wurtzite GaN, Ca-on-Ga substitution paired with a Cd-on-Ga substitution, charge +1, spin 3/2, about C1 symmetry, nucleus: Cd with 4 N at 2.12 to 2.17 Å, part of the defect, 4.01 Å from the atom with the most spin / DFT-HSE06 (remark: a state with opposed spins is lower; the ground state is unsure; the isotropic part lacks core polarization) / isotropic ¹¹¹Cd hyperfine coupling a 263 MHz / axial ¹¹¹Cd hyperfine coupling b (A∥ = a + 2b) -10.4 MHz
Al substituting for Ta at the (11-22) twin boundary in WC-type TaN, one solute atom per 0.84 nm² / DFT-PBEsol (remark: not checked against measurements) / Rice-Wang change in the work of separation per solute atom (negative if embrittling) (solute at its most stable site on either fracture surface) -1.31 eV
clean Mo(110), band of the bend of OH bonded to three Mo (the higher in wavenumber of 2 such; one mode per cell) at the reacting site after the step H2O → OH* + H* (H2O dissociates at a bond to H), cell area 1.1 nm² / r2SCAN+rVV10 (remark: not checked against measurements; the product may have lower forms) / infrared intensity (per cell, field normal to the surface) 0.1 km/mol
amorphous InGaZnO_x (In/Ga/Zn molar ratio 10/1/1), In atom (bonded to 5 O; to 6 O without the defect; 3.16 Å from the defect) at interstitial H (charge -1; as a hydroxyl; nearest metals Ga at 2.7 Å, Zn at 2.7 Å, In at 2.8 Å, In at 3.0 Å and In at 3.2 Å) / DFT-r2SCAN (remark: such values missed their lab check, which had only other elements; a learned potential made the glass; it may ionize in a larger cell; metals trap two of the electrons, and in HSE06 such forms are almost never as stable as charge +1; includes a lasting rearrangement of the glass) / quadrupole coupling C_Q of ¹¹⁵In 209 MHz / field-gradient asymmetry η 0.38
Al(CH3)Cl2* → Al(CH3)Cl* + Cl* on the Al-terminated D0₂₃ ZrAl3(110) surface / rev-vdW-DF2 (remark: this method missed its lab check) / activation barrier from the adsorbed reactant 0.13 eV / energy of the transition state relative to the gas-phase reactant -1.80 eV
nitrogen substituting for oxygen together with added hydrogen near the amorphous Al2O3/amorphous InGaZnO4 interface, 6.6 Å deep in a-InGaZnO4, measured from interface 2 / DFT-r2SCAN (remark: one site in one model; includes a wider rearrangement of the stack; an unsure charge correction; its depth differs with its charge; not checked against measurements) / binding energy (positive if bound) relative to a free H atom (charge +2 before and after) 4.47 eV
low-cristobalite SiO2(101) with surface fluorine at an areal density of 4.9 nm⁻², Ta atom (bonded to 5 Cl, and to F of the surface) of intact adsorbed TaCl5, surface coverage 0.61 nm⁻² / PBEsol ΔSCF on r2SCAN+rVV10 geometries (remark: not checked against measurements; less sure for a transition metal in a compound) / core-level Ta 4f7/2 binding-energy shift (relative to Ta bonded to 5 Cl in gaseous TaCl5) -0.58 eV
H_O in a-InWO (In:W = 5:1), 3-site average, 3 In around the site / DFT-HSE06 (remark: a learned potential made the glass; not checked against measurements; leaves out levels buried in the valence band; some of its traps are shallow in r2SCAN, and may ionise in a larger cell) / filled Kohn-Sham defect level relative to the conduction band minimum (charge -1) -1.05 eV
a-InGaZnO4 (low density, 5.53 g/cc), Ga atom (bonded to 4 O; 3.78 Å from the defect) at interstitial H (charge +1; as a hydroxyl; nearest metals Ga at 2.3 Å, Zn at 2.4 Å, Zn at 2.5 Å, Zn at 2.5 Å and Ga at 2.9 Å) / HSE06 on r2SCAN geometries (remark: such values missed their lab check; a learned potential made the glass) / quadrupole coupling C_Q of ⁷¹Ga 25.0 MHz
elementary step CF* -> C* + F* on the Ir(100) surface / rev-vdW-DF2 (remark: not checked against measurements) / reaction energy (each species adsorbed separately) 0.00 eV
ligand-exchange pathway from InCl3 + SiH2I2 to InCl2I + SiH2ClI in the gas phase / transition-state theory with Eckart tunneling on PBE0-D3(BJ)//ωB97X-D3(BJ) (remark: not checked against measurements) / log10 of the rate constant in cm³ molecule⁻¹ s⁻¹ (100 °C, high-pressure limit) -17.3 / log10 of the rate constant in cm³ molecule⁻¹ s⁻¹ (200 °C, high-pressure limit) -16.8 / log10 of the rate constant in cm³ molecule⁻¹ s⁻¹ (300 °C, high-pressure limit) -16.5 / log10 of the rate constant in cm³ molecule⁻¹ s⁻¹ (400 °C, high-pressure limit) -16.2
monoclinic ZrO2, Rh-on-Zr substitution, charge +2, spin 3/2, about C1 symmetry, nucleus: Zr with 7 O at 2.03 to 2.29 Å, 3.8 Å from the atom with the most spin / DFT-HSE06 (remark: hardly checked against measurements for such a metal; a lower, rearranged state exists; the isotropic part lacks core polarization) / axial ⁹¹Zr hyperfine coupling b (A∥ = a + 2b) 0.33 MHz
amorphous In-Ga-Zn oxide (In:Ga:Zn = 4:1:1), In atom (bonded to 4 O and 1 H; to 6 O without the defect; 2.02 Å from the defect) at an O vacancy holding one H (charge -1; as H on metal; the missing O was bonded to 4 In; nearest metals In at 1.8 Å, In at 2.1 Å, In at 2.5 Å, In at 2.5 Å and Ga at 3.4 Å) / DFT-r2SCAN (remark: not checked against measurements; a learned potential made the glass; it may ionize in a larger cell; metals trap two of the electrons, and in HSE06 such forms are almost never as stable as charge +1; without the cell's charged background, about 0.2 eV higher per unit of positive charge; with the core hole its sign may differ) / initial-state In 1s binding-energy shift (relative to its element's mean in the defect-free film) -0.11 eV / initial-state In 1s binding-energy shift (relative to the same atom without the defect) 0.12 eV
aqueous cleavage of the Si-Si bond of Si(OH)-Si at a corner of a ten-atom cage cut from silicon and capped with H, as on a (111) face (a cluster model of silicon) by HF with H3O⁺, associative mechanism, 3 additional explicit waters, preformed etchant complex at 1 mol/L / ωB97M-V/C-PCM//B3LYP-D4 (remark: this method missed its lab check; the change with temperature is unreliable; a lower path may exist) / log10 of the Eyring rate per bond in s⁻¹ (80 °C, 1 mol/L of preassociated etchant) -7.5
MFM capacitor at 0 V (ferroelectric: tetragonal P4mm KNbO3 (001), both electrodes: Au (001)), film of 16 cation layers, bottom termination NbO2, top termination KO, face-centred cubic Au electrodes matched to the film lattice, ideal abrupt interfaces, single-domain, P directed away from the bottom interface / RPBE on r2SCAN+rVV10 geometries (remark: not checked against measurements; sensitive to the k-mesh; a band edge is near the Fermi level in r2SCAN+rVV10, so carriers may spill into the film) / out-of-plane electric field in the film (negative if it opposes the polarization) 3.6 MV/cm
otherwise clean (110)-oriented GaSb surface, reaction Al(CH3)2* → AlCH3* + CH3* (decomposition of an adsorbed fragment; the group's CH3 moves to a surface Ga atom that is bonded to its site, and its Al atom bonds to a surface Ga atom that is bonded to its site) at two bonded surface atoms (Ga-CH3 and Sb-Al(CH3)2), 1.58 nm² surface cell / HSE06-D3(BJ)//r2SCAN+rVV10 (remark: r2SCAN+rVV10 missed its lab check on barriers; the surface rearranged as it relaxed) / activation barrier (from the start of the path) 0.58 eV / reverse barrier 0.05 eV
amorphous InGaZnO_x (In/Ga/Zn molar ratio 1/4/1), Ga atom (bonded to 5 O; 3.49 Å from the defect) at an O vacancy holding two H (charge 0; as two H on metals; the missing O was bonded to 3 Ga and 1 Zn; nearest metals Ga at 1.7 Å, Ga at 2.0 Å, Ga at 2.4 Å, Zn at 2.7 Å and Ga at 3.5 Å) / LAK on r2SCAN geometries (remark: such values missed their lab check; a learned potential made the glass) / quadrupole coupling C_Q of ⁷¹Ga 16.0 MHz
surface reaction of acac ligands with adsorbed H2O2 to adsorbed Hacac and OOH on Cu(111), Hacac: acetylacetone (enol), acac: acetylacetonate / optB88-vdW//rev-vdW-DF2 (remark: the same calculation in rev-vdW-DF2 missed its lab check; a lower minimum lies just before the saddle; the top lies below the separated reactants or products) / activation barrier from the separately adsorbed reactants -0.21 eV
Sb2Te3, recoiling Sb atom, tetradymite structure, bonded to 6 Te, 140-atom cell at 0 K, at r2SCAN+rVV10's lattice, kicked about 3° off [11-20], 43° from pointing at a bonded neighbour, on a line that passes 0.2 Å from the Sb atom 4.3 Å ahead, one trajectory after a recoil of 7.57 eV / r2SCAN molecular dynamics / kinetic energy of the struck atom (at 8.04 fs) 7.39 eV / kinetic energy of the struck atom (at 11.33 fs) 7.21 eV / kinetic energy of the struck atom (at 18.04 fs) 6.63 eV / kinetic energy of the struck atom (at 25.1 fs) 5.72 eV / kinetic energy of the struck atom (at 36.98 fs) 3.85 eV / kinetic energy of the struck atom (at 52.15 fs) 1.90 eV
4H-SiC, As-on-Si substitution paired with a N-on-C substitution, minimum-energy configuration at every charge state / DD-r2SCAN (remark: not checked against measurements) / lowest principal value of the elastic dipole (positive if it expands the crystal) (charge +1, Fermi level at the valence band top) -3.1 eV / middle principal value of the elastic dipole (positive if it expands the crystal) (charge +1, Fermi level at the valence band top) 1.8 eV / highest principal value of the elastic dipole (positive if it expands the crystal) (charge +1, Fermi level at the valence band top) 14.6 eV
hydroxyl-terminated hexagonal La2O3(0001) with a surface OH density of 10.0 nm⁻², C atom (bonded to 3 H and O) of intact adsorbed MeOH, surface coverage 0.83 nm⁻² / r2SCAN ΔSCF on r2SCAN+rVV10 geometries (remark: not checked against measurements; one of several forms of this termination; the surface is metastable, as it has a lower form; a bond of the surface opens; a little less sure, as it converged slowly) / core-level C 1s binding-energy shift (relative to C bonded to 3 H and O in gaseous MeOH) -2.01 eV / final-state (screening) part of the C 1s shift (relative to C bonded to 3 H and O in gaseous MeOH) -1.55 eV
layered hexagonal (held flat) GaN with In on 8.33% of the cation sites, clamped to the wurtzite phase's (0001) plane at +1% biaxial strain, one quasi-random Ga44In4N48 cell / HSE06 on r2SCAN+rVV10 geometries (remark: not checked against measurements) / highest filled level relative to the wurtzite film's (aligned at the anions) 0.22 eV / lowest empty level relative to the wurtzite film's (aligned at the anions) 0.27 eV
amorphous gallium-zinc oxide (1:2 Ga:Zn), O atom (bonded to 1 Ga and 2 Zn; 2.80 Å from the defect) at interstitial H (charge -1; as a hydroxyl; nearest metals Zn at 2.3 Å, Zn at 2.4 Å, Zn at 2.6 Å, Zn at 2.7 Å and Ga at 3.0 Å) / LAK on r2SCAN geometries (remark: such values missed their lab check; a learned potential made the glass; metals trap two of the electrons, and in HSE06 such forms are almost never as stable as charge +1; includes a lasting rearrangement of the glass) / quadrupole coupling C_Q of ¹⁷O 5.26 MHz
surface-chlorinated monoclinic HfO2(-111) (Cl coverage: 9.2 atoms/nm²), reaction Hf* + 4 Cl* + 4 iPrOH(g) → Hf vacancy + Hf(OiPr)4(g) + 4 HCl(g) at a top Hf atom (originally bonded to 4 O and 3 Cl), 1.31 nm² surface cell / r2SCAN+rVV10 (remark: this method missed its lab check on which materials etch; includes the strain of a crowded layer; may include a rearrangement of the surface) / overall reaction energy per atom removed 2.52 eV